Calculations on the (102) surface of Sc2CuSi3 (space group Fmmm) with DFT-r2SCAN yield a WF of 4.3 eV.
With r²SCAN+rVV10, we obtain for the (010) surface of CaAs3 (space group P-1) a WF of 3.5 eV.
With r²SCAN+rVV10, we obtain for Bi2Hf3Sb (041) (space group Cmcm) a WF of 4.2 eV.
With DFT-r2SCAN, we obtain for the (221) surface of Ti2CrRh (space group Fm-3m) a WF of 3.8 eV.
Calculations on RuThSi2 (111) (space group P21/m) with DFT-r2SCAN yield a WF of 4.0 eV.
Calculations on the (111) surface of Zr4MnCu (space group I422) with DFT-r2SCAN yield a WF of 3.6 eV.
Calculations on AlPdHf (010) (space group Amm2) with DFT-r2SCAN yield a WF of 4.3 eV.
Calculations on Cd5Au2Ba (112) (space group Immm) with DFT-r2SCAN yield a WF of 3.5 eV.
With DFT-r2SCAN, we obtain for the (105) surface of NdFe2Ge2 (space group I4/mmm) a WF of 3.6 eV.
With DFT-r2SCAN, we obtain for Sn6Rh4Mn (110) (space group I-42m) a WF of 4.4 eV.
Calculations on HgPt4Ac (100) (space group F-43m) with DFT-r2SCAN yield a WF of 3.3 eV.
With DFT-r2SCAN, we obtain for Ag2Nb (11-22) (space group P6/mmm) a WF of 4.3 eV.
Calculations on the (11-20) surface of Sc2Al (space group P63/mmc) with DFT-r2SCAN yield a WF of 3.7 eV.
Calculations on Pd2GdBaP2 (11-28) (space group P63/mmc) with DFT-r2SCAN yield a WF of 3.5 eV.
With DFT-r2SCAN, we obtain for AuY3 (101) (space group Pnma) a WF of 3.0 eV.
Calculations on GaFe4Mn (11-22) (space group P-3m1) with DFT-r2SCAN yield a WF of 4.0 eV.